r2SCAN, with independent particles run on CrB-type SrSi finished: film extinction coefficient at 365 nm = 2.26, thin-film refractive index (n) at λ = 365 nm = 2.85
hybrid DFT (HSE06) run on sillenite Bi12SiO20 finished: magnetic moment per atom = 0.00 μ_B/atom
phonons at Γ and the response to a field (r2SCAN) run on chalcopyrite ZnGeP2 finished: DC dielectric constant specified in the AMSET settings = 12.2, effective PO phonon energy ħω_PO = 45 meV
PBEsol, with HSE06's band energies run on SrBi2O6 [P-31m] finished: weighted electron mobility μ(m*_DOS/me)^(3/2) = 21 cm²/Vs, μe along c = 51 cm²/Vs
r2SCAN+rVV10 with independent particles and HSE06's gap, where absorption reaches 1 per μm run on GaAlN2 [Pna21] finished: photon energy at α = 1 × 10⁴ cm⁻¹ = 4.48 eV
r2SCAN+U run on Mn5O8 [C2/m], gap: HSE06, wavelength: 193, thickness: 500 finished: calculated Kane energy EP of the lowest direct interband transition = 0.22 eV
r2SCAN+rVV10 run on Hf4CO [P21/c] finished: width of the energy window where the principal components of Re ε differ in sign = 0.00 eV, C* (CIE L*C*h) = 4, CIE 1976 lightness (L*) = 71, redness (a*) = 3, CIELAB b* = 2, minimum principal-axis plasma energy ħω_p,min = 2.40 eV
r2SCAN with independent particles and r2SCAN0's gap, at long wavelengths run on cubic pyrochlore Sc2Ge2O7, gap: own, wavelength: 193, thickness: 500 finished: independent-particle refractive index in the long-wavelength limit = 1.916, zero-frequency birefringence at the independent-particle level = 0.000; vs experiment: Sc2Ge2O7 (C2/m): refractive index = 1.847
DFT (r2SCAN) run on Ti2CuSi2 [C2/m] finished: λep⟨(ħω)²⟩ in r²SCAN, including any correction for spin–orbit coupling = 238 meV², Allen-Dynes logarithmic average frequency ωln (r2SCAN, any SOC correction included) = 23.9 meV
DFT (r2SCAN) run on Ag2CdSiS4 [Pna21], (100) slab finished: surface energy per unit area = 0.28 J m⁻²
an optimally tuned hybrid (PBE-based) run on PtSnS [P213] finished: tuned short-range Fock exchange fraction α = 16.5 %, WF spread Ω for the orbital used to tune the hybrid = 5.45 Å²
DFT (r2SCAN) run on wollastonite-type CaGeO3 finished: highest principal lattice thermal conductivity (LTC) at 300 K from an r2SCAN phonon BTE calculation = 3.07 W/mK
optB86b-vdW run on Ge2Se [Cmcm] finished: magnetic moment per atom = 0.00 μ_B/atom
r2SCAN+U run on KCu2H3P2O8F2 [C2/m] finished: calculated direct band gap = 2.55 eV
r2SCAN+rVV10 run on In5Se8 [P-42m], (001) surface finished: surface energy per unit area = 0.13 J m⁻²
DFT (r2SCAN) run on SnSb3 [R-3m] finished: E_form = 0.04 eV atom⁻¹